interstitial H in amorphous In-Ga oxide (In:Ga = 1:5), 180-atom sample no. 6
functional: HSE06 (relaxed in HSE06) + transition-state theory with r2SCAN prefactors
remark: a learned potential made the glass; the activation energy is too high, to judge by measurements
base-10 logarithm of the defect diffusivity in cm²/s at 100 °C in the +1 charge state: -22.0
base-10 logarithm of the defect diffusivity in cm²/s at 200 °C in the +1 charge state: -17.6
base-10 logarithm of the defect diffusivity in cm²/s at 300 °C in the +1 charge state: -14.8
base-10 logarithm of the defect diffusivity in cm²/s at 400 °C in the +1 charge state: -12.7

C (Fd-3m), Mg on C's site next to interstitial H, charge +1, Cs but nearly C3v symmetry
functional: HSE06 at r2SCAN's lattice
H–C bond length at the defect: 1.016 Å

cadmium selenide (F-43m), shifted (110) antiphase boundary, sheared in-plane away from the ideal structure, repeat length 30 Å
functional: HSE06 on r2SCAN geometries
remark: not checked against measurements
computed band gap of the perfect crystal: 1.486 eV

NiAs-type RhBi (P63/mmc), r2SCAN structure
functional: r2SCAN + SOC + Boltzmann transport with a constant mean free path
remark: the same calculation in r2SCAN missed its lab check; the lattice has imaginary phonons at 295 K in one or more functionals; the mean Hall coefficient's sign depends on the scattering that is assumed
ordinary low-field Hall coefficient RH for B ∥ a at 295 K (negative for electrons): 0.104 ×10⁻¹⁰ m³/C
ordinary Hall coefficient R0 in the low-field limit (T = 295 K, H ∥ c, negative for electrons): -0.259 ×10⁻¹⁰ m³/C
direction-averaged ordinary low-field Hall coefficient RH at 295 K (negative for electrons): -0.017 ×10⁻¹⁰ m³/C